Calculated properties

Compound	Symmetry	Case	Functional	Remark	Result
S1 Se1 Te2 Zn4	Cm, monoclinic	uniaxial [001] strain of +1.6%	SG4	-	mean electron mass 0.11 m_e
Be1 Hg2 S1 Se2	Imm2, orthorhombic	-	sX-LDA	-	calculated smallest direct gap 0.631 eV
In1 Ni4	Imma, orthorhombic	-	DFT (LDA)	-	density of states within about 0.2 eV of the Fermi level 1.213 states/eV per atom; spin polarisation near the Fermi level -26.43 %; largest spin moment on one atom 0.239 μB
Ag2 Ca1 La1 Pb2	P3̄m1, trigonal	-	DFT-PBEsol	without LO-TO splitting	top optical phonon 184 cm-1